Simulation summary

* GdTc₂P₂ in I4/mmm: r2SCAN meta-GGA 3p orbital population per P atom (occupied states) 3.4, mean energy of the filled phosphorus 3p states measured from the Fermi level -4.89 eV
* Ca₃BN₂I₃ in R32: r²SCAN+rVV10 shear modulus 14.4 GPa, Young's modulus 36.5 GPa, Poisson ratio (ν) 0.27, ρ 3.65 g/cm^3, bulk modulus of elasticity 25.9 GPa, universal elastic anisotropy (AU) 0.43